With RPBE on rescaled r²SCAN geometries, we obtain for F_i in Si2Ti in Fddd, orthorhombic (most stable configuration, F chemical potential from HF (reactant) and H2 (product)) (remark: not checked against measurements) an energy of solution ΔE_sol (ZPE not included) of 3.05 eV and an E_sol incl. r2SCAN ZPE of 2.99 eV.

With harmonic transition-state theory on rev-vdW-DF2, we obtain for CH2CH* → CH2* + CH* on the Si-terminated TiSi(210) surface (b < c < a) (remark: this method missed its lab check on barriers) a log10 of the forward rate constant in s⁻¹ at 200 °C of -2.0, a log10 of the forward rate constant in s⁻¹ at 300 °C of 0.7, a log10 of the forward rate constant in s⁻¹ at 400 °C of 2.5 and a 300 °C reverse rate constant per site at unit coverages, log10(k/s⁻¹) of 1.0.

Calculations on Sn substituting for one Al atom at a depth of 1.1 Å in Al-terminated Al3Ta(110) with BEEF-vdW on rescaled rev-vdW-DF2 geometries (remark: the same calculation in rev-vdW-DF2 missed its lab check on pure metals) yield an E_sub (Sn replacing Al, solid α-Sn and solid Al references) of 0.82 eV and a segregation energy E_seg with respect to the same type of site at a depth of 4.0 Å (negative if this site is favoured) of -0.71 eV.

Calculations on a free-standing (-101) film of 8 cation layers cut from monoclinic (P21/c) Hf0.5Zr0.5O2 (Hf and Zr in alternate planes, at -3% biaxial strain, bare) with r²SCAN+rVV10 (remark: this method missed its lab check) yield a cation interlayer relaxation Δd_1,2 vs. bulk (counted from the surface inward, top and bottom averaged) of -7.0 %, a cation interlayer relaxation Δd_2,3 vs. bulk (counted from the surface inward, top and bottom averaged) of 0.9 %, a cation interlayer relaxation Δd_3,4 vs. bulk (counted from the surface inward, top and bottom averaged) of 1.1 % and a cation interlayer relaxation Δd_4,5 vs. bulk (counted from the surface inward, top and bottom averaged) of -0.7 %.

Calculations on a Zn atom (bonded to 4 O at 1.95 to 2.02 Å) in amorphous InGaZnO4 of low density (4.75 g/cm³) (defect-free, quenched sample 6) with r²SCAN with semicore states (remark: such values missed their lab check; a learned potential made the glass) yield a ⁶⁷Zn C_Q of -11.8 MHz.

Calculations on one H2 molecule in low-density amorphous SiO2 (bottleneck geometry for a single cell: centre to nearest atom of the empty glass 2.84 Å, ring composition 10 Si and 10 O, shortest guest–glass separation H···O 2.56 Å) with r²SCAN+rVV10 (remark: the glass is a bond-switching model; the top is approximate, as no saddle converged) yield a length of the activated jump of 3.8 Å, a Δr_max of the glass atoms (initial to final state of the jump) of 0.1 Å, an Em of that single hop from its higher-energy site (coarser settings) of 0.02 eV and a hopping barrier for that one jump from its deeper minimum, using coarser settings of 0.04 eV.

Calculations on Zn_Si–Zn_Si in Si-I (spin-1 center with charge 0, near-D3d configuration) with HSE06 (remark: the ground state is unsure; probably depends on the cell's size) yield a spin population summed over all Si atoms of 1.78 electrons and a spin population summed over all Zn atoms of 0.22 electrons.

With one-shot HSE06 on r²SCAN+rVV10 orbitals and geometries, we obtain for a vacuum-separated ZrO2 (101) slab containing 4 cation planes and constructed from the non-centrosymmetric orthorhombic structure (space group Pca2_1) (spontaneous polarization along c, (1×2) supercell, 1 O²⁻/74 Å² shifted from the − face to the + face) (remark: not checked against measurements; it may have no barrier to the lower form; only metastable; the k-mesh can miss a band edge) a depth of the bulk conduction band minimum below the vacuum level of the positive polar face of 1.99 eV and an E_vac − E_CBM(bulk) at the negative polar face of 2.02 eV.

With RPBE//r²SCAN+rVV10, we obtain for the reaction RuCpEt(CO)2 → C9H9O2Ru* + H* (by C-H scission; RuCpEt(CO)2 = dicarbonyl(cyclopentadienyl)(ethyl)ruthenium) on bare Ru(0001) slab (1.01 nm² surface unit cell) (remark: r2SCAN+rVV10 missed its lab check on barriers; a lower path may exist) an Ea from the adsorbed state of 0.37 eV and a transition-state level, with the zero of energy at the separated reactants of 0.13 eV.

Calculations on Ge on In's site in bixbyite In2O3 in Ia-3 (on the 8a site with 6 O neighbours at a mean 2.18 Å) with HSE06 yield a minimum Ge–O interatomic distance in charge state +1 of 1.95 Å and a Δr(Ge) from the lattice site, q = +1 of 0.00 Å.

Calculations on an inhibitor layer of bis(dimethylamino)dimethylsilane (bound by SiMe2(NMe2)2 + H* → SiC4H12N* + C2H7N) on amorphous Al2O3 surface bearing 7.2 OH groups per nm² (1.11 nm² surface unit cell) with rev-vdW-DF2//r²SCAN+rVV10 (remark: r2SCAN+rVV10 missed its lab check on layers' densities and losses; one patch of a glass that a learned potential made; the slab has a lower form) yield an incremental reaction energy per molecule from 0 to 0.9 molecules per nm² of -1.22 eV.

With PW6B95-D3(BJ)//ωB97X-D3(BJ), we obtain for the gas-phase reaction Hf(N(CH3)2)3Cp + cyclo[NHSiH2NHSiH2] → Hf(cyclo[NSiH2NHSiH2])(N(CH3)2)2Cp + HN(CH3)2 (second reactant: a molecular model of a silazane ring of two Si; surface modeled: silicon nitride) (remark: not checked against measurements; a structure keeps a stray imaginary mode) an enthalpy change of the reaction at 298 K of -43.3 kJ/mol.

Calculations on CCH2CHC adsorbed on Ir(211) with rev-vdW-DF2 yield a net Bader charge of the adsorbate of -0.54 e, a work function change upon adsorption at one adsorbate per 1.09 nm² of -0.52 eV and a highest harmonic vibrational frequency of the adsorbate of 2992 cm⁻¹.

With DD-r²SCAN + one-dimensional multiphonon theory with HSE06 coupling, we obtain for Rh_Si in zinc-blende Si0.5Ge0.5 (atomically ordered alloy, net magnetization 0 μB/cell (q = +1), 1 μB/cell (q = 0)) (remark: the same atoms are lower as another defect; from an extrapolated curve; other routes probably dominate; such values missed their lab check badly, and real capture can be far faster) a direct multiphonon electron capture cross-section at 300 K, charge state +1 of 2.9e-22 cm² and a direct MPE hole capture cross section at 300 K (initial charge 0) of 5e-18 cm².

With transition-state theory on HSE06-D3(BJ)//r²SCAN+rVV10, we obtain for the reaction Ru(tmm)(CO)3 → Ru(tmm)(CO)2* + CO (Ru(tmm)(CO)3 = tricarbonyl(trimethylenemethane)ruthenium) at a full inhibitor layer of trimethoxy(propyl)silane (bound by Si(nPr)(OMe)3 + H* → SiC5H13O2* + CH4O; 2.5 per nm²), less one molecule per cell, on amorphous HfO2 surface bearing 6.7 OH groups per nm² (1.19 nm² surface unit cell, gas-phase pressure of 10 Pa) (remark: not checked against measurements; one patch of a glass that a learned potential made; with estimated vibrations) a lg(k/s⁻¹) for the reaction starting from the adsorbed state, 250 °C of -6.2.

Calculations on gaseous WCl (name: tungsten monochloride) with ωB97M-V without VV10//ωB97X-D3(BJ) (remark: not checked against measurements) yield a static electronic polarizability (αxx + αyy + αzz)/3 of 10.5 Å³.

Calculations on the gas-phase ion-pair formation e⁻ + SiH2(NiPr2) → SiH2⁻ + NiPr2⁺ (rearranged) + e⁻ with B2GP-PLYP-D3(BJ)//ωB97X-D3(BJ) (remark: not checked against measurements) yield an Eth (thermochemical, 0 K) of 7.03 eV.

Calculations on the gas-phase dissociative electron attachment e⁻ + BF3(NCMe) → BF3⁻ + MeCN (NCMe: acetonitrile) with r²SCAN-D4//ωB97X-D3(BJ) (remark: not checked against measurements) yield an Eth (thermochemical, 0 K) of 0.74 eV.

With rev-vdW-DF2, we obtain for the dissociation of adsorbed CH3NH2 into adsorbed CH2NH2 and H on Mo(321) a breaking C-H bond distance at the TS of 1.50 Å, a TS imaginary mode frequency with a frozen slab (absolute value) of 1061 cm⁻¹, a q_Bader(ads) at the TS of -0.28 e and a zero-point energy correction to the forward activation energy of -0.18 eV.

Calculations on Hf_Mo in 2H-MoSe2 in P63/mmc, hexagonal (using elemental reference phases for the atomic chemical potentials) with rev-vdW-DF2 with HSE06 band edges (remark: not checked against measurements) yield a formation energy with the Fermi level at midgap of -0.95 eV and a most stable charge state with the Fermi level at midgap of -2 e.

Calculations on O vacancy with 2 added F atoms near the amorphous Al2O3/amorphous InGaZnO4 interface (1.4 angstroms inside the Al2O3 (amorphous) from interface 2) with HSE06 (remark: one site in one model; a nearby site is lower; a lower state of another sort isn't counted; a lower structure may be missing; not checked against measurements) yield a passivation reaction energy referenced to F2 molecules, with the Fermi level at mid-gap of amorphous InGaZnO4 (negative = exothermic) of -5.29 eV and a ΔE for passivation by 2 HF with H2 released, negative if exothermic, EF at mid-gap of a-InGaZnO4 of 0.52 eV.

With rev-vdW-DF2, we obtain for the reaction Ru(CH3C(O)CC(CH3)O)(acac)2* → Ru(acac)2* + CH3C(O)CC(CH3)O* on Ru/Si-terminated CsCl-type RuSi(110) (acac: acetylacetonate) a breaking Ru-O bond distance at the TS of 2.63 Å, a TS imaginary mode frequency with a frozen slab (absolute value) of 73 cm⁻¹, a q_Bader(ads) at the TS of -1.74 e and a zero-point energy correction to the forward activation energy of -0.03 eV.

Calculations on cyclo[CCCCHCHCH] adsorbed on Al-terminated RuAl(100) with r²SCAN+rVV10//rev-vdW-DF2 (remark: the same calculation in rev-vdW-DF2 missed its lab check) yield a formation energy with CH4(g) and H2(g) as reference states of 8.57 eV.

Calculations on the fcc Cu(111) / one sheet of 2H-TaS2 / fcc Cu(111) junction (listed from the bottom up, matched at 12:7:12 surface cells, strained by up to 0.4%, each crystal's close-packed rows turned from the last one's by 11° then 11°, the two leads aligned, taking the sheet's zigzag rows) with LAK + Landauer transport (remark: the same calculation in r2SCAN missed its lab check on sharp joins of pure metals; an idealized interface) yield a resistance-area product of 9.06 fΩ m², an average probability of electron reflection of 91.1 % and a Landauer–Büttiker conductance per unit area of 0.1005 ×10¹⁵ S/m².

With ωB97M-V//r²SCAN+rVV10, we obtain for the reaction O-H* + AlCl3 → O-AlCl2* + HCl (first ligand exchange) on Ge(100)-(2×1), with one OH and one H on each dimer, and every OH on the same side of the row (1.28 nm² cell) (remark: not checked against measurements) a ΔE_ads before reaction (negative if bound) of -2.43 eV, a reaction energy ΔE, separated reactants → separated products of -1.30 eV, a reaction energy excluding product desorption (separated reactants to adsorbed products) of -1.54 eV and an energy needed to release the adsorbed product into the gas phase of 0.24 eV.

With ωB97M(2)//PBE0-D3(BJ), we obtain for the gas-phase reaction GeCl3(OMe) → GeHCl3 + HCHO (remark: not checked against measurements) a reaction enthalpy ΔHr at T = 298 K of 123.5 kJ/mol.

With RPBE//rev-vdW-DF2, we obtain for CH3NCH2 adsorbed on the (10-12) facet of TaSi2 with Si as the terminating layer (remark: the same calculation in rev-vdW-DF2 missed its lab check on binding energies) an adsorption free energy in the harmonic approximation at 200 °C and 10 Pa of 0.47 eV, an adsorption free energy in the harmonic approximation at 300 °C and 10 Pa of 0.75 eV and an adsorption free energy in the harmonic approximation at 400 °C and 10 Pa of 1.03 eV.

With PBE0-D3(BJ)//ωB97X-D3(BJ), we obtain for the electron-attachment-induced fragmentation of vapor-phase TaFCl3 into TaCl3⁻ and neutral F (remark: not checked against measurements; a ground state's spin is unsure) an Eth (thermochemical, 0 K) of 4.40 eV.

With r²SCAN-D4//rev-vdW-DF2, we obtain for the sublimation Zn2(C7H16NO)2(Et)2(s) → Zn2(C7H16NO)2(Et)2(g) (C7H16NO has SMILES CN(C)CCC(C)(C)[O-]) (molecular crystal, SG P21/c, 2 f.u./primitive cell) (remark: the same calculation in rev-vdW-DF2 missed its lab check on differences between like compounds) a sublimation energy excluding zero-point and thermal contributions of 113.9 kJ/mol, a sublimation enthalpy ΔH_sub at 298 K of 110.3 kJ/mol and a D4 vdW part of the vibrationless sublimation energy of 80.1 kJ/mol.

Calculations on YAu2 in I4/mmm (averaged over orientations, single crystal with fully diffuse surfaces) with r²SCAN + spin-orbit coupling + a Boltzmann size-effect model (remark: not checked against measurements; its bulk resistivity comes from a calculation that missed its lab check) yield a film resistivity ρ at t = 5 nm, T = 295 K of 28.1 micro-ohm cm, a film resistivity ρ at t = 10 nm, T = 295 K of 20.6 micro-ohm cm, a film resistivity ρ at t = 20 nm, T = 295 K of 16.5 micro-ohm cm and a film resistivity ρ at t = 50 nm, T = 295 K of 14.0 micro-ohm cm.

With PBE0-D3(BJ), we obtain for gaseous Cr(guan)3 (guan: N,N'-diisopropyl-2-dimethylamidoguanidinato) a shortest Cr-N bond length (center to ligand) of 2.039 Å, a longest chromium-nitrogen distance from centre to ligand of 2.086 Å, an intrinsic atomic orbital charge on the central Cr of 1.35 e and a Bader charge of the central Cr atom of 1.76 e.

Calculations on an O atom (bonded to 3 In and 1 Zn; 3.18 Å from the defect) at interstitial H (charge -1; as a hydroxyl; nearest metals Zn at 2.5 Å, In at 2.8 Å, In at 2.8 Å, Ga at 3.0 Å and Ga at 3.1 Å) in In-Ga-Zn oxide (amorphous, 4:1:1 metal atomic ratio) with LAK on r²SCAN geometries (remark: such values missed their lab check; a learned potential made the glass; it may ionize in a larger cell; metals trap two of the electrons, and in HSE06 such forms are almost never as stable as charge +1) yield a ¹⁷O quadrupole coupling C_Q (eQV_zz/h) of -1.79 MHz.